Computed values

DFT-r2SCAN run on chalcopyrite zinc germanium arsenide in I-42d, +1.2% (001) biaxial strain finished: lowest ω_opt(Γ) (< 0 if imaginary) = 75.28 cm^-1
DFT (LDA) run on GaAuNi2 in Fm-3m finished: lowest ω_opt(Γ) (< 0 if imaginary) = 155.9 cm^-1
DFT-PBEsol run on Ir2Zr2Ca in I4/mmm, +3% (001) biaxial strain finished: lowest ω_opt(Γ) (< 0 if imaginary) = 96.23 cm^-1
DFT-HSE06 run on CuSr in Cmcm finished: lowest ω_opt(Γ) (< 0 if imaginary) = 93.10 cm^-1
DFT-PBEsol run on SrPdO3 in C2/m, on the lattice of BaPdO3 finished: lowest ω_opt(Γ) (< 0 if imaginary) = -84.60 cm^-1, direction-averaged optical dielectric constant = 5.548, directionally averaged long-wavelength refractive index = 2.355
DFT-r2SCAN run on AlGa2P2Sb in I-4m2, at a pressure of 3 GPa finished: lowest ω_opt(Γ) (< 0 if imaginary) = 67.91 cm^-1, average κL at 300 K = 24.83 W/mK, κL (⊥ c, 300 K) = 28.44 W/mK, orientation-averaged phonon thermal conductivity at 300 K for isotopically pure material = 25.35 W/mK
DFT-r2SCAN run on GaInSbAs in Pm finished: lowest ω_opt(Γ) (< 0 if imaginary) = 35.94 cm^-1
DFT-PBEsol run on GaZnAsO in Pca2_1 finished: lowest ω_opt(Γ) (< 0 if imaginary) = 65.31 cm^-1
DFT-PBEsol run on La2Ru2GeSi in P4mm finished: lowest ω_opt(Γ) (< 0 if imaginary) = 95.84 cm^-1
MACE-MPA-0 (machine-learned potential) run on InB3Sb2As2 in Amm2, -4.5% (001) biaxial strain finished: lowest ω_opt(Γ) (< 0 if imaginary) = 40.66 cm^-1
DFT-r2SCAN run on SnAg2MgTe4 in I-4, under uniaxial strain of -1.2% in the [100] direction finished: lowest ω_opt(Γ) (< 0 if imaginary) = 27.79 cm^-1
DFT-PBEsol run on Sc2O3 (scandia) in C2/m finished: lowest ω_opt(Γ) (< 0 if imaginary) = 99.90 cm^-1
PET-MAD-S 1.6 (machine-learned potential) run on Al3Rh2Ta in P4/mmm finished: lowest ω_opt(Γ) (< 0 if imaginary) = 106.0 cm^-1
DFT-PBEsol run on In2SnPb in I-4m2, -2% uniaxial strain along [010] finished: lowest ω_opt(Γ) (< 0 if imaginary) = 56.88 cm^-1
DFT-HSE06 run on TaW2Mo in Immm, at 16 GPa finished: lowest ω_opt(Γ) (< 0 if imaginary) = 168.1 cm^-1
N12 run on TaTi3O in Pm-3m finished: lowest ω_opt(Γ) (< 0 if imaginary) = 158.0 cm^-1
DFT-PBEsol run on TcKRb2O4 in I-4 finished: lowest ω_opt(Γ) (< 0 if imaginary) = 49.81 cm^-1
HSE06+D3(BJ) run on SO2 (sulphur dioxide) in Pmc2_1 finished: lowest ω_opt(Γ) (< 0 if imaginary) = 25.60 cm^-1
vdW-DF2 run on Hg4BeSe5 in I-4 finished: lowest ω_opt(Γ) (< 0 if imaginary) = 16.94 cm^-1
PET-MAD-S 1.6+D3(BJ) (machine-learned potential) run on ZnCuCl3 in Cmc2_1 finished: lowest ω_opt(Γ) (< 0 if imaginary) = -64.88 cm^-1
HSEsol+SOC run on ZnCaSrTeO6 in Cm finished: lowest ω_opt(Γ) (< 0 if imaginary) = 24.21 cm^-1
DFT-r2SCAN run on In4AsSb3 in R3m finished: lowest ω_opt(Γ) (< 0 if imaginary) = 29.68 cm^-1
r2SCAN+D3(BJ) run on SnZn2SiN4 in I-4, -1% (001) biaxial strain finished: lowest ω_opt(Γ) (< 0 if imaginary) = 161.8 cm^-1, direction-averaged optical dielectric constant = 5.637, directionally averaged long-wavelength refractive index = 2.374
PET-OMat-S (machine-learned potential) run on VCsTe2 in C2/c finished: lowest ω_opt(Γ) (< 0 if imaginary) = 26.33 cm^-1